{"compound": "gaseous HfMeF3", "system": "name: trifluoro(methyl)hafnium", "method": "G0W0@ωB97X-D3(BJ)//ωB97X-D3(BJ)", "remark": "not checked against measurements", "electron binding energy of occupied level 1, numbered downward from the highest with degenerate levels taken together [eV]": 11.0, "electron binding energy of occupied level 2, numbered downward from the highest with degenerate levels taken together [eV]": 14.4, "electron binding energy of occupied level 3, numbered downward from the highest with degenerate levels taken together [eV]": 15.1, "electron binding energy of occupied level 4, numbered downward from the highest with degenerate levels taken together [eV]": 15.6, "electron binding energy of occupied level 5, numbered downward from the highest with degenerate levels taken together [eV]": 16.2, "electron binding energy of occupied level 6, numbered downward from the highest with degenerate levels taken together [eV]": 22.3}
{"compound": "the reaction Si3H8* → SiH3SiH2SiH2* + H* on Si-terminated NbSi2(10-12) precovered with 5.2 I per nm²", "system": "1.53 nm² cell", "method": "harmonic transition-state theory on optB88-vdW//rev-vdW-DF2", "remark": "the same calculation in rev-vdW-DF2 missed its lab check on clean surfaces' barriers; an adsorbed state may be short-lived; the surface itself rearranges; the layer rearranges into a higher form than its reference, and a lower one may exist; no saddle, as the path falls straight to the products", "log₁₀ of the forward rate constant k_f (s⁻¹) at 200 °C": 9.2, "log₁₀ of the forward rate constant k_f (s⁻¹) at 300 °C": 9.5, "log₁₀ of the forward rate constant k_f (s⁻¹) at 400 °C": 9.7}
{"compound": "anatase TiO2(101) fluorinated to 5.2 terminal and 5.2 bridging F per nm²", "system": "surface Ti atom (bonded to 2 F and 4 O, and to O of the adsorbate; 1.5 Å below the adsorbate-free surface's top heavy atom) beside intact adsorbed acetic acid, areal coverage of 0.86 per square nanometer", "method": "r2SCAN ΔSCF on r2SCAN+rVV10 geometries", "remark": "its lab check passed, but had no case like this; less sure for a transition metal in a compound", "Ti 2p3/2 binding energy shift relative to the substrate peak [eV]": 0.77, "initial-state term of ΔE_B(Ti 2p3/2) relative to the substrate line [eV]": 0.62, "screening component of the substrate-referenced titanium 2p3/2 binding-energy shift [eV]": 0.15}
{"compound": "Ni/Au(111) (single adatom, 1.5% biaxial tensile strain)", "method": "transition-state theory on RPBE with r2SCAN+rVV10's prefactor", "remark": "not checked against measurements; only a scale, as the barrier is under 3 kT", "surface-diffusion hop rate per path, lowest-barrier direction, 250 °C [s⁻¹]": 2.6e+11, "surface-diffusion hop rate per path, lowest-barrier direction, 400 °C [s⁻¹]": 4.7e+11}